DFT results

Al2Sc3Ga2N7 (I4mm, tetragonal) / MACE-MPA-0 (machine-learned potential) / lowest optical-branch frequency at the BZ center (negative for an imaginary mode) -171.0 1/cm
Y2Mn3NiSi4 (P-4m2) / PET-OMat-S (machine-learned potential) / lowest optical-branch frequency at the BZ center (negative for an imaginary mode) 120.5 1/cm
FePt6Ag (P4/mmm, tetragonal) / SevenNet-l3i5 (machine-learned potential) / lowest optical-branch frequency at the BZ center (negative for an imaginary mode) 71.99 1/cm
LaGeO2Br (I4mm, tetragonal) / PBEsol / lowest optical-branch frequency at the BZ center (negative for an imaginary mode) -137.5 1/cm
MnB2 (P6/mmm) / MACE-MPA-0 (machine-learned potential) (remark: not the ground state) / lowest optical-branch frequency at the BZ center (negative for an imaginary mode) 384.0 1/cm
Pd6NiAl2 (Fmmm, orthorhombic) / SevenNet-0 (machine-learned potential) (remark: doubtful: it relaxed to a cell whose proportions differ from the given one's by over 8%) / lowest optical-branch frequency at the BZ center (negative for an imaginary mode) 32.40 1/cm
NaCuBi2O2Se2 (P-4m2, tetragonal) / MACE-MPA-0 (machine-learned potential) / lowest optical-branch frequency at the BZ center (negative for an imaginary mode) -49.49 1/cm
CdPd2Zn (Fm-3m, cubic) / HSE06 / lowest optical-branch frequency at the BZ center (negative for an imaginary mode) 117.6 1/cm
Y3NbO7 (Pnma, orthorhombic), in the unit cell of La3NbO7 / r2SCAN / lowest optical-branch frequency at the BZ center (negative for an imaginary mode) -72.99 1/cm / mean clamped-ion dielectric constant 4.251 / isotropically averaged refractive index n(λ → ∞) 2.062
Y2Pt3PdSn2 (P3m1, trigonal) / PET-OMAD-S (machine-learned potential) / lowest optical-branch frequency at the BZ center (negative for an imaginary mode) 61.55 1/cm
Y3CoAl3Si2 (P-62m, hexagonal) / HSE06 / lowest optical-branch frequency at the BZ center (negative for an imaginary mode) 141.1 1/cm
C16H10ZnN4O2 (P-1, triclinic), at 3 gigapascals / PET-OMAD-S+D3(BJ) (machine-learned potential) / lowest optical-branch frequency at the BZ center (negative for an imaginary mode) -25.63 1/cm
Pd7Sn3 (C2/m, monoclinic) / PBEsol / lowest optical-branch frequency at the BZ center (negative for an imaginary mode) 60.77 1/cm
Zn2CdO3 (Cmc21, orthorhombic) / r2SCAN / lowest optical-branch frequency at the BZ center (negative for an imaginary mode) 73.77 1/cm
CdZn3SSe3 (Cm, monoclinic) / PET-OMat-S (machine-learned potential) / lowest optical-branch frequency at the BZ center (negative for an imaginary mode) 43.26 1/cm
delta-titanium hydride, [110] axis strained uniaxially by +2% / LDA / lowest optical-branch frequency at the BZ center (negative for an imaginary mode) 1158 1/cm
WCu2Zn (P4/mmm) / PBEsol / lowest optical-branch frequency at the BZ center (negative for an imaginary mode) 116.3 1/cm
Sn4TeS7 (P3m1, trigonal), +3% biaxial (0001) strain at constant perpendicular cell length / MACE-MPA-0+D3(BJ) (machine-learned potential) / lowest optical-branch frequency at the BZ center (negative for an imaginary mode) 63.95 1/cm
RuCo4NiPt2 (R-3m, rhombohedral) / PET-OMat-S (machine-learned potential) / lowest optical-branch frequency at the BZ center (negative for an imaginary mode) 39.86 1/cm
GaAlPSb (P3m1, trigonal), shear strain of +2.25% between the [0001] and [11-20] directions / LDA / lowest optical-branch frequency at the BZ center (negative for an imaginary mode) 54.10 1/cm
W6Ni7 (R-3m, rhombohedral) / MEAM (force field) / lowest optical-branch frequency at the BZ center (negative for an imaginary mode) 168.5 1/cm
Ga8AsP3Sb4 (C2, monoclinic) / PET-OMAD-S (machine-learned potential) / lowest optical-branch frequency at the BZ center (negative for an imaginary mode) 52.44 1/cm
NbWMo4 (Cmmm) / PBEsol / lowest optical-branch frequency at the BZ center (negative for an imaginary mode) 159.5 1/cm
WOs2Ga (P4/mmm, tetragonal) / PBEsol / lowest optical-branch frequency at the BZ center (negative for an imaginary mode) 125.7 1/cm
Ca2MgHgBi4 (I-4m2, tetragonal) / MACE-MPA-0 (machine-learned potential) / lowest optical-branch frequency at the BZ center (negative for an imaginary mode) 18.93 1/cm
La2Au6Al (P-3m1, trigonal) / PBEsol / lowest optical-branch frequency at the BZ center (negative for an imaginary mode) 43.73 1/cm
CsGaSe2 (C2/c, monoclinic) / SevenNet-l3i5+D3(BJ) (machine-learned potential) / lowest optical-branch frequency at the BZ center (negative for an imaginary mode) 26.42 1/cm
LiAlSe2 (I4/mcm) / PBEsol / lowest optical-branch frequency at the BZ center (negative for an imaginary mode) -108.0 1/cm
Mg5BeNiSe8 (Immm, orthorhombic) / PET-MAD-S 1.6 (machine-learned potential) / lowest optical-branch frequency at the BZ center (negative for an imaginary mode) -194.0 1/cm
Sc2In3YSb6 (P3m1, trigonal) / MACE-MPA-0 (machine-learned potential) / lowest optical-branch frequency at the BZ center (negative for an imaginary mode) 29.00 1/cm
Mg3HfAu4 (P4/mmm, tetragonal) / MACE-MPA-0 (machine-learned potential) / lowest optical-branch frequency at the BZ center (negative for an imaginary mode) 42.10 1/cm
MgMnAu2 (Fm-3m, cubic) / r2SCAN / lowest optical-branch frequency at the BZ center (negative for an imaginary mode) 73.56 1/cm